First-principles data

PBEsol predicts that the band of the bend of OH bonded to Si (one mode per cell) at the reacting site after the step O-H* + Hf(NEt2)4 → O-Hf(NEt2)3* + HNEt2 on α-cristobalite SiO2(101) with 4.9 single silanols per nm² (1.6 nm² cell) (remark: not checked against measurements; the product may have lower forms; rough, from few k-points) has an IR intensity per cell summed over both in-plane directions of 23 km/mol.